Simulation summary

We ran r²SCAN on Ni2VGe [#123] and found that its spin-wave stiffness constant D is 560 meV Å² and its micromagnetic exchange constant is 11 pJ/m.
When LiPdF6 [#148] is calculated with r²SCAN, the spin-wave stiffness constant D is 339 meV Å² and the micromagnetic exchange constant is 1.5 pJ/m.
We ran r²SCAN on BiScRuO6 [#163] and found that its spin-wave stiffness constant D is 386 meV Å² and its micromagnetic exchange constant is 3.0 pJ/m.
We ran r²SCAN on Mo2FeNi3 [#194] and found that its spin-wave stiffness constant D is 544 meV Å² and its micromagnetic exchange constant is 17 pJ/m.
We ran r²SCAN on KReCl6 [#216] and found that its spin-wave stiffness constant D is 474 meV Å² and its micromagnetic exchange constant is 1.7 pJ/m.
We ran r²SCAN on TiFeSi [Pnma] and found that its spin-wave stiffness constant D is 534 meV Å² and its micromagnetic exchange constant is 11 pJ/m.
We ran r²SCAN on V4O9 [Pnma] and found that its spin-wave stiffness constant D is 352 meV Å² and its micromagnetic exchange constant is 1.9 pJ/m.
We ran r²SCAN on cubic Laves phase CaIr2 and found that its spin-wave stiffness constant D is 980 meV Å² and its micromagnetic exchange constant is 3.3 pJ/m.
When Cu3MgFe2O8 [#166] is calculated with r²SCAN, the spin-wave stiffness constant D is 784 meV Å² and the micromagnetic exchange constant is 11 pJ/m.
When Nb4MnRu5 [C2/m] is calculated with r²SCAN, the spin-wave stiffness constant D is 512 meV Å² and the micromagnetic exchange constant is 3.7 pJ/m.
We ran r²SCAN on thiospinel CuTi2S4 [#227] and found that its spin-wave stiffness constant D is 599 meV Å² and its micromagnetic exchange constant is 1.5 pJ/m.
We ran r²SCAN on Pd3Pt5 [P4/mmm] and found that its spin-wave stiffness constant D is 566 meV Å² and its micromagnetic exchange constant is 4.7 pJ/m.
When ScNi4Ir [F-43m] is calculated with r²SCAN, the spin-wave stiffness constant D is 729 meV Å² and the micromagnetic exchange constant is 9.2 pJ/m.
We ran r²SCAN on Ba2YPdO6 [#225] and found that its spin-wave stiffness constant D is 624 meV Å² and its micromagnetic exchange constant is 1.7 pJ/m.
We ran r²SCAN on Ra2LaPtO6 [#225] and found that its spin-wave stiffness constant D is 631 meV Å² and its micromagnetic exchange constant is 1.6 pJ/m.
When Sr2ZrOsO6 [#12] is calculated with r²SCAN, the spin-wave stiffness constant D is 607 meV Å² and the micromagnetic exchange constant is 3.7 pJ/m.
We ran r²SCAN on CsCr5Se8 [#12] and found that its spin-wave stiffness constant D is 70 meV Å² and its micromagnetic exchange constant is 1.3 pJ/m.
We ran r²SCAN on Y5In2Bi [#140] and found that its spin-wave stiffness constant D is 1040 meV Å² and its micromagnetic exchange constant is 3.8 pJ/m.
When TlAgMnBr5 [#15] is calculated with r²SCAN, the spin-wave stiffness constant D is 244 meV Å² and the micromagnetic exchange constant is 1.6 pJ/m.
We ran r²SCAN on V5Sb4 [#87] and found that its spin-wave stiffness constant D is 997 meV Å² and its micromagnetic exchange constant is 12 pJ/m.
When Ac3Ni2AlO9 [#164] is calculated with r²SCAN, the spin-wave stiffness constant D is 551 meV Å² and the micromagnetic exchange constant is 2.5 pJ/m.
We ran r²SCAN on V2Fe2Au [P4/mbm] and found that its spin-wave stiffness constant D is 3050 meV Å² and its micromagnetic exchange constant is 16 pJ/m.
When TlCr2SnO8 [#12] is calculated with r²SCAN, the spin-wave stiffness constant D is 244 meV Å² and the micromagnetic exchange constant is 0.51 pJ/m.
When K3NaHg2F9 [#164] is calculated with r²SCAN, the spin-wave stiffness constant D is 396 meV Å² and the micromagnetic exchange constant is 0.63 pJ/m.